Q: What does DFT (PBEsol) give for P replacing Ti at the N-terminated TiN(111)/C54 TiSi<sub>2</sub>(001) coincidence interface (one solute atom per 1.38 nm², matched at 7:19 surface cells, rotated by 4.2°, TiN strained by -3.1% and -3.6%, with a the shortest axis and c the longest) (remark: not checked against measurements; an idealized interface, with no sites tried inside the TiN; the solute relaxes over 1 Å off that site)?
A: The minimum segregation energy over all sites, relative to a substitutional site in bulk TiSi<sub>2</sub> (negative if bound) is -1.41 eV.

Q: What does RPBE give for Mg substituting for Ti at the (113) twin boundary in C54 TiSi2 (one solute atom per 0.72 nm², with a the shortest axis and c the longest) (remark: not checked against measurements)?
A: The minimum segregation energy over all sites, relative to a substitutional site in bulk TiSi<sub>2</sub> (negative if bound) is -1.24 eV.

Task: estimate the DFT (r2SCAN) result for Mo substituting for Ti at the coincidence interface of C54 TiSi2(001) with Si-terminated 3C-SiC(111) (substituting for Ti 1.0 Å from the interface plane, one solute atom per 0.59 nm², matched at 3:7 surface cells, rotated by 10.7°, SiC strained by 1.6% and 1%, with a the shortest axis and c the longest) (remark: not checked against measurements; an idealized interface, with no sites tried inside the SiC).
Answer: segregation energy relative to a substitutional site in bulk TiSi<sub>2</sub> (negative = favorable segregation) 0.64 eV